Calculated properties

Within r2SCAN+rVV10, the reaction PH2(tBu) → C4H10P* + H* (by P-H scission, with the H going to the surface's O, opening one of the surface's Si-O bonds; PH2(tBu) = (tert-butyl)phosphine) on dried amorphous SiO2 with 1.4 × 10¹⁴ free OH/cm² and strained, exposed surface Si (1.45 nm² of surface per supercell) (remark: one patch of a glass that a learned potential made; the slab has a lower form) is found to have a Bader atomic charge of the O atom taking part in the reaction, at the transition state of -1.54 e, a Bader atomic charge of the Si atom taking part in the reaction, at the transition state of 3.18 e, a Bader atomic charge of the P atom taking part in the reaction, at the transition state of 0.83 e and a Bader atomic charge of the H atom taking part in the reaction, at the transition state of 0.04 e.